r²SCAN predicts that VCrLiF₆ in #102 has a ΔHf of -3.13 eV/atom.